DFT results

r2SCAN run on SrCaSn2O6 [Pmn2_1, no. 31] finished: size of the Ca NMR quadrupolar coupling C_Q = 2.18 MHz, maximum calcium nuclear quadrupole resonance (NQR) frequency = 0.466 MHz, principal component of the electric field gradient at the tin site = 1.26 ×10²¹ V/m², quadrupole asymmetry parameter for tin = 0.84
r²SCAN+rVV10 run on NaCaAcBr6 [P-31c, no. 163] finished: size of the Ca NMR quadrupolar coupling C_Q = 0.213 MHz, maximum calcium nuclear quadrupole resonance (NQR) frequency = 0.046 MHz, principal component of the electric field gradient at the actinium site = 10.2 ×10²¹ V/m², quadrupole asymmetry parameter for actinium = 0.00, principal component of the electric field gradient at the bromine site = -8.80 ×10²¹ V/m², quadrupole asymmetry parameter for bromine = 0.39
r²SCAN+rVV10 run on Ca4Rh2CuZn [P-6m2, no. 187] finished: size of the Zn NMR quadrupolar coupling C_Q = 22.7 MHz, maximum zinc nuclear quadrupole resonance (NQR) frequency = 6.80 MHz
r2SCAN run on MnNi2Ir [P4/mmm, no. 123] finished: size of the Ni NMR quadrupolar coupling C_Q = 6.70 MHz, maximum nickel nuclear quadrupole resonance (NQR) frequency = 3.35 MHz
r2SCAN run on PtCrTiO6 [P42nm] finished: size of the Ti NMR quadrupolar coupling C_Q = 12.1 MHz, maximum titanium nuclear quadrupole resonance (NQR) frequency = 2.58 MHz
r2SCAN run on Ca4Ga2Al [R-3m, no. 166] finished: size of the Al NMR quadrupolar coupling C_Q = 0.320 MHz, maximum aluminum nuclear quadrupole resonance (NQR) frequency = 0.096 MHz
r2SCAN run on Sc2CoPdGa4 [Amm2, no. 38] finished: size of the Pd NMR quadrupolar coupling C_Q = 79.1 MHz, maximum palladium nuclear quadrupole resonance (NQR) frequency = 23.7 MHz
r2SCAN run on Ba2Mg4Ga3Al [P-4m2, no. 115] finished: size of the Al NMR quadrupolar coupling C_Q = 9.34 MHz, maximum aluminum nuclear quadrupole resonance (NQR) frequency = 2.80 MHz
r2SCAN run on SrAu2In2 [I4/mmm, no. 139] finished: size of the In NMR quadrupolar coupling C_Q = 73.2 MHz, maximum indium nuclear quadrupole resonance (NQR) frequency = 12.2 MHz
r2SCAN run on Fr2NaCoH6 [P-3m1, no. 164] finished: size of the H NMR quadrupolar coupling C_Q = 0.065 MHz, maximum hydrogen nuclear quadrupole resonance (NQR) frequency = 0.051 MHz
r2SCAN run on TiCuSi2 [P4/nmm] finished: size of the Cu NMR quadrupolar coupling C_Q = 3.72 MHz, maximum copper nuclear quadrupole resonance (NQR) frequency = 1.86 MHz
r2SCAN run on NbIrGa [P-6m2, no. 187] finished: size of the Ga NMR quadrupolar coupling C_Q = 57.7 MHz, maximum gallium nuclear quadrupole resonance (NQR) frequency = 28.8 MHz